Simulation summary

- CePtSi2 (Cmcm), (110) surface: r²SCAN work function 3.02 eV
- intermetallic CaZn5 (P6/mmm), (11-20) surface: r²SCAN work function 3.92 eV
- Sr3Pt4Cd7 (C2/m), (40-1) surface: r²SCAN work function 2.86 eV
- intermetallic NdPd2Sn2 (P4/nmm), (101) surface: r²SCAN work function 3.55 eV